[r2SCAN] Mg5Ag6Al (C2/m): lattice parameter a = 8.007 Å, lattice parameter b = 13.97 Å, length of lattice vector c = 4.634 Å